Calculations on the initial uptake of (2,4-dimethylpentadienyl)(ethylcyclopentadienyl)ruthenium after the inhibitor aniline (100 Pa; a full layer wherever it stays) on bare Ru(0001) versus amorphous SiO2 with 4.1 OH per nm² (precursor at 10 Pa) with transition-state theory on rev-vdW-DF2//r2SCAN+rVV10 (no better than guessing on published processes) (remark: this method missed its lab check on sticking probabilities; first steps on ideal surfaces, not a film's selectivity; one patch of a glass that a learned potential made; the limits are for a further step that takes 1 s or no time; the slab has a lower form; this approach missed its lab check on selectivity; uptake on Ru(0001) may be too high; uptake on SiO2 is rough) yield a lower estimate of log10 of the relative uptake rate, Ru(0001) vs. SiO$_2$, at T = 150 °C of 0.1 and a log10(uptake rate on Ru(0001) / uptake rate on SiO$_2$) at 150 °C, upper limit of 9.5.